Computed values

Q: What does rev-vdW-DF2 give for Ta((CH3)3CN)(HN(CH3)2)(N(CH3)2)N adsorbed on N-terminated ε-TaN(10-11)?
A: The nearest surface N distance from adsorbate Ta is 2.07 Å, the minimum Ta(ads)-Ta(surf) bond distance is 2.99 Å, the nearest surface Ta distance from adsorbate C is 2.77 Å, the nearest surface Ta distance from adsorbate N is 2.01 Å, the d$_{max}$(C-C) within the adsorbate is 1.55 Å and the maximum Ta–N bond distance in the adsorbate is 2.35 Å.